compound	space group	system	theory	result
Rb<sub>3</sub>Cl<sub>2</sub>Br	P-6m2, no. 187	sulfur on the bromine site (S<sub>Br</sub>), 1 of 4 replaced	DFT (PBE)	energy of substitution 3.1 eV
MgZnSe2	R3m	(11-20) surface, 10.2 Å film	DFT (PBEsol)	mean nearest-neighbor separation 2.442 Å; geometric slab thickness excluding atomic radii 8.673 Å; minimum nearest-neighbour distance 2.368 Å
V<sub>2</sub>F<sub>3</sub>Br<sub>3</sub>	-	nanosheet	DFT (PBE)	largest on-site spin moment 1.609 μ_B
In<sub>2</sub>Ga<sub>2</sub>AlN<sub>5</sub>	R3m, no. 160	neutral indium vacancy (V<sub>In</sub>) (site 2 of 2), 40-atom supercell	DFT-LDA	mean outward NN displacement Δr around the defect 0.098 Å; maximum atomic displacement in the host lattice 0.119 Å